- low-density a-InGaZnO4 model with ρ = 5.53 g·cm⁻³, In atom (bonded to 4 O; 2.79 Å from the defect) at an O vacancy (charge +2; the missing O was bonded to 2 In, 1 Ga and 1 Zn; nearest metals Ga at 2.0 Å, Zn at 2.0 Å, In at 2.2 Å, In at 2.7 Å and In at 2.8 Å): r2SCAN meta-GGA (remark: not checked against measurements; a learned potential made the glass; without the cell's charged background, about 0.2 eV higher per unit of positive charge; with the core hole its sign may differ) In 1s BE shift (initial state only) vs. mean In BE of the defect-free film 0.40 eV, change in the atom's initial-state In 1s binding energy on introducing the defect 0.26 eV